With HSE06 on r2SCAN+rVV10 geometries, we obtain for Gd-doped, O-deficient tetragonal HfO2 (P42/nmc) with Gd on 6.25% of cation sites and compensating vacancies on 1.56% of O sites (epitaxially strained to the (001) plane of the polar phase at 0% biaxial strain, in its own lowest-energy orientation, single Hf30Gd2O63 SQS) (remark: the same calculation in r2SCAN+rVV10 missed its lab check; the tetragonal cell is distorted, and is tetragonal only on average) an energy relative to the polar Pca21 film of 35.8 meV per formula unit.